According to r²SCAN+rVV10, the removal of one surface atom as SiF(g) on Si(111):F with one F per top Si (cell area 1.15 nm²) (remark: not checked against measurements; an upper bound) has an energy cost of removal at the easiest site found, with any ligands abstracted from the surface of 6.09 eV.